Simulation summary

When BF3 adsorbed on chlorinated monoclinic HfO2(-111), with 2.3 terminal Cl and 6.9 bridging Cl per nm² (coverage 0.76 per nm², intact) is calculated with r²SCAN+rVV10, the net Bader charge on the adsorbate is -0.04 e and the vacuum level shift on adsorption is 0.10 eV.

When TiCl4(ads) on bare β-phase Mo2N(001) (molecularly adsorbed at 0.69 per nm²) is calculated with r²SCAN+rVV10 (remark: the surface is metastable, as it has a lower form), the net Bader charge on the adsorbate is -0.99 e and the work function change on adsorption is 0.42 eV.

When Mo(CH3NCH2)(N(CH3)2) adsorbed on Si-terminated Mo5Si3(110) is calculated with rev-vdW-DF2, the net Bader charge on the adsorbate is -0.24 e, the work function change on adsorption (one adsorbate per 1.01 nm²) is -1.10 eV and the highest harmonic wavenumber of the adsorbate is 3003 cm-1.

We ran r²SCAN+rVV10 on adsorbed GaCl on hydroxylated alpha-Al2O3(0001), 15.3 bridging OH/nm² (molecularly adsorbed at 0.73 per nm²) (remark: partly dissociated, with a bond stretched by over 18%) and found that its net Bader charge on the adsorbate is -0.03 e and its vacuum level shift on adsorption is 1.14 eV.

We ran r²SCAN+rVV10 on AlMe2Cl adsorbed on Ge(111) with one H on each top Ge atom (molecularly adsorbed at 0.80 per nm²) and found that its net Bader charge on the adsorbate is 0.00 e and its vacuum level shift on adsorption is 0.41 eV.

We ran rev-vdW-DF2 on the C(CH2CH2)CHCHCHCH ring adsorbed on Ru(10-11) and found that its net Bader charge on the adsorbate is -0.75 e, its work function change on adsorption (one adsorbate per 0.93 nm²) is -1.04 eV and its highest harmonic wavenumber of the adsorbate is 3088 cm-1.

We ran r²SCAN+rVV10 on NEt3 adsorbed on bare TiN(100) (molecularly adsorbed at 0.86 per nm²) and found that its net Bader charge on the adsorbate is -0.06 e and its work function change on adsorption is -0.68 eV.

We ran r²SCAN+rVV10 on atomic O adsorbed on bare β-Ga2O3(010) (coverage 0.73 per nm²) (remark: the gap nearly closes, so it's sensitive to the cell and method; the surface is metastable, as it has a lower form) and found that its net Bader charge on the adsorbate is -0.75 e, its vacuum level shift on adsorption is 0.23 eV and its magnitude of the adsorbate's Hirshfeld spin moment is 0.80 μB.